First-principles data

crystal  system  method  remark  result
reaction MoH2Cp2* → MoH2(cyclo[CCHCHCHCH])(Cp)* + H* on Mo(110) precovered with 11.4 O per nm²  slab cell with a surface area of 1.75 nm²  harmonic transition-state theory on RPBE//rev-vdW-DF2  an adsorbate's ring lies on the surface, and has nearly left its metal; the layer has a lower arrangement that the search missed; the barrier may be far too high, as the path may not begin at the reactant's lowest pose; may be too fast, as any rise to the separated fragments isn't counted; the reactant is unbound in this method, so this means little  log₁₀ of the forward rate constant k<sub>f</sub> (s⁻¹) at 200 °C 5.8; log₁₀ of the forward rate constant k<sub>f</sub> (s⁻¹) at 300 °C 7.1; log₁₀ of the forward rate constant k<sub>f</sub> (s⁻¹) at 400 °C 8.0
reaction Ru(cod)(CO)3* → Ru(cod)(CO)2* + CO* on Ru(0001) precovered with 7.5 CO per nm²  1.59 nm² cell, cod: 1,5-cyclooctadiene  harmonic transition-state theory on optB88-vdW//rev-vdW-DF2  the same calculation in rev-vdW-DF2 missed its lab check on clean surfaces' barriers; a ligand is bound by another atom than usual; may be too fast, as any rise to the separated fragments isn't counted  log₁₀ of the forward rate constant k<sub>f</sub> (s⁻¹) at 200 °C 12.4; log₁₀ of the forward rate constant k<sub>f</sub> (s⁻¹) at 300 °C 12.5; log₁₀ of the forward rate constant k<sub>f</sub> (s⁻¹) at 400 °C 12.5
step CCHCHCHC* → CHCHCHC* + C* on θ-CuAl<sub>2</sub>(101) terminated by both Al and Cu  -  harmonic transition-state theory on optB88-vdW//rev-vdW-DF2  the same calculation in rev-vdW-DF2 missed its lab check on barriers; the surface itself rearranges  log₁₀ of the forward rate constant k<sub>f</sub> (s⁻¹) at 200 °C 1.1; log₁₀ of the forward rate constant k<sub>f</sub> (s⁻¹) at 300 °C 3.2; log₁₀ of the forward rate constant k<sub>f</sub> (s⁻¹) at 400 °C 4.8; base-10 logarithm of the per-site reverse rate constant in s⁻¹ at 300 °C and unit coverages 6.8
reaction Rh(acac)(cod)* → Rh(cod)* + acac* on Rh(211) precovered with 7.3 CO per nm²  1.78 nm² cell, acac: acetylacetonate, cod: 1,5-cyclooctadiene  harmonic transition-state theory on rev-vdW-DF2  this method missed its lab check on clean surfaces' barriers; no saddle, and the path may rise further; may be too fast, as any rise to the separated fragments isn't counted  log₁₀ of the forward rate constant k<sub>f</sub> (s⁻¹) at 200 °C 6.7; log₁₀ of the forward rate constant k<sub>f</sub> (s⁻¹) at 300 °C 7.7; log₁₀ of the forward rate constant k<sub>f</sub> (s⁻¹) at 400 °C 8.5; log10 of the reactive sticking coefficient at 300 °C, neglecting site blocking by the layer 0.0
reaction Ir(CH2CHCHCH2)(Cp)* → Ir(CH2CHCCH2)(Cp)* + H* on Ir(111) precovered with 5.6 NH per nm²  slab cell with a surface area of 1.61 nm²  harmonic transition-state theory on RPBE//rev-vdW-DF2  the layer rearranges into a lower form than its reference; the layer has a lower arrangement that the search missed; counts from the reactant's rearranged layer; the top may be too high, as its layer is in a higher form than the reactant's; the search may have missed a lower arrangement of the layer; may be too fast, as any rise to the separated fragments isn't counted; the reactant is unbound in this method, so this means little  log₁₀ of the forward rate constant k<sub>f</sub> (s⁻¹) at 200 °C -3.7; log₁₀ of the forward rate constant k<sub>f</sub> (s⁻¹) at 300 °C -0.9; log₁₀ of the forward rate constant k<sub>f</sub> (s⁻¹) at 400 °C 1.1
NiCl<sub>2</sub>(ad) → NiCl(ad) + Cl(ad) on Al/Ni-terminated NiAl(110) precovered with 12.8 × 10¹⁴ H atoms/cm²  slab cell with a surface area of 0.94 nm²  harmonic transition-state theory on r2SCAN+rVV10//rev-vdW-DF2  the same calculation in rev-vdW-DF2 missed its lab check on clean surfaces' barriers; the layer rearranges into a higher form than its reference, and a lower one may exist; the barrier may be too high, as the path starts above the reactants' lowest state; the saddle has no imaginary mode on a rigid slab  log₁₀ of the forward rate constant k<sub>f</sub> (s⁻¹) at 200 °C 7.7; log₁₀ of the forward rate constant k<sub>f</sub> (s⁻¹) at 300 °C 8.6; log₁₀ of the forward rate constant k<sub>f</sub> (s⁻¹) at 400 °C 9.2
the reaction Sc(Me-amd)Cp2* → Sc(CH3NC(CH3)NCH2)Cp2* + H* on Al/Sc-terminated Al3Sc(111) precovered with 6.9 CH3 per nm²  2.03 nm² cell, Me-amd: N,N'-dimethylacetamidinate  harmonic transition-state theory on r2SCAN+rVV10//rev-vdW-DF2  the same calculation in rev-vdW-DF2 missed its lab check on clean surfaces' barriers; may be too fast, as any rise to the separated fragments isn't counted  log₁₀ of the forward rate constant k<sub>f</sub> (s⁻¹) at 200 °C -6.1; log₁₀ of the forward rate constant k<sub>f</sub> (s⁻¹) at 300 °C -2.9; log₁₀ of the forward rate constant k<sub>f</sub> (s⁻¹) at 400 °C -0.7; log10 of the reactive sticking coefficient at 300 °C, neglecting site blocking by the layer -16.1
SiCl<sub>4</sub>(ads) → SiCl<sub>3</sub>(ads) + Cl(ads) on CoSi<sub>2</sub>(111) (Si termination, Co precoverage 5.4 nm⁻²)  slab cell with a surface area of 1.12 nm²  harmonic transition-state theory on r2SCAN+rVV10//rev-vdW-DF2  the same calculation in rev-vdW-DF2 missed its lab check on clean surfaces' barriers; may include the slab's own magnetism; the program warned about an electronic state; the saddle is mainly another motion than the bond's breaking; may be too fast, as any rise to the separated fragments isn't counted  log₁₀ of the forward rate constant k<sub>f</sub> (s⁻¹) at 200 °C 10.2; log₁₀ of the forward rate constant k<sub>f</sub> (s⁻¹) at 300 °C 10.6; log₁₀ of the forward rate constant k<sub>f</sub> (s⁻¹) at 400 °C 10.9; base-10 logarithm of the reactive sticking coefficient at 300 °C 0.0